Calculated properties

silicon carbodiimide nitride in Aea2, No. 41, erbium incorporated on the carbon sublattice by HSE06 hybrid DFT (remark: this charge state isn't settled) => minimum Er–N interatomic distance in charge state 0 2.04 angstrom, displacement of Er from the lattice site in charge state 0 1.72 angstrom, minimum Er–N interatomic distance in charge state -1 1.99 angstrom, displacement of Er from the lattice site in charge state -1 1.83 angstrom, minimum Er–N interatomic distance in charge state -2 2.03 angstrom, displacement of Er from the lattice site in charge state -2 1.81 angstrom